First-principles data

cerium thorium zirconium oxide (CeTh6ZrO16) (R-3m) by DFT-r2SCAN (remark: without LO-TO splitting) → ω_max(Γ) 627 cm⁻¹
yttrium magnesium zirconium oxide (Y2MgZrO6) (P2_1/c) by DFT-HSE06 (remark: without LO-TO splitting) → ω_max(Γ) 694 cm⁻¹